{"compound": "Sr in place of Hf at the 180° domain wall on (010) in polar orthorhombic (Pca21) HfO2", "system": "with the tetragonal pattern reversed and the polar layers in register, which is locally Pbca, charge -2, defect at (0, 0, 0) of the non-polar parent's cell, one defect per 53 Å² of wall, wall moving with oxygen crossing the cation plane", "method": "LDA on r2SCAN+rVV10 geometries", "remark": "not checked against measurements; uncorrected for its images' field, which can attract the wall", "Eb (wall step through the defect, easier direction) [eV]": 0.788, "migration barrier for the domain-wall step through the defect, harder direction [eV]": 0.887, "Ea for domain-wall motion past the defect (overall, easy direction) [eV]": 1.004, "overall energy barrier for the domain wall to pass the defect, harder direction [eV]": 1.098}